Compound, Theory, Remark, "Radius of the largest interstitial hole, to the nearest nucleus [Å]"
"Σ3 asymmetric tilt GB in fcc Al, (552) plane of one grain facing (112) of the other, tilt axis [1-10]", DFT-r2SCAN, -, 2.14
Σ11 (441)/(-2-25)[1-10] asymmetric tilt grain boundary in rock-salt MgO, DFT-r2SCAN, -, 2.63
Σ65 (740)[001] symmetric tilt grain boundary in fcc Cu, DFT-r2SCAN, -, 2.02
(305)[010] symmetric tilt grain boundary in MoSi2 with the C11b structure, DFT-r2SCAN, a lower structure may exist, 2.14
Σ33 (714) symmetric [11-2] tilt grain boundary in fcc rhodium, DFT-r2SCAN, -, 2.25
Σ7 (21-30)[0001] symmetric tilt grain boundary in hcp Hf, DFT-r2SCAN, may depend on the cell's size, 2.26
asymmetric 52.2° grain boundary (3 -4 0)/(2 -11 10) (Σ75) in bcc Mo, DFT-r2SCAN, -, 2.23
Σ43 (556)[1-10] symmetric tilt grain boundary in bcc W, DFT-r2SCAN, -, 2.18
the Σ9 (114)[1-10] symmetric tilt grain boundary in fcc Au, DFT-r2SCAN, a lower structure may exist; may depend on the cell's size, 2.20
asymmetric 75° grain boundary (1 -4 2)/(-1 0 6) in L10 TiAl, DFT-r2SCAN, "without spin, though a magnetic state lies lower", 2.22
Σ13 (320)[001] symmetric tilt grain boundary in β-Sn, DFT-r2SCAN, r2SCAN puts another bulk phase lower; may depend on the cell's size, 2.58
asymmetric Σ3 (77-2)//(1 1 10) tilt boundary about [1-10] in BCC Nb, DFT-r2SCAN, -, 2.06